DFT results

DFT-r2SCAN run on AgAu2Br3 (space group Cmme) finished: conduction-band density of states effective mass = 0.50 m₀, lightest principal electron mass = 0.40 m₀, maximum directional electron effective mass = 0.68 m₀, vertical energy gap from the conduction band edge to the next band up = 1.00 eV, hole density-of-states effective mass = 0.54 m₀, hole effective mass in the lightest direction = 0.36 m₀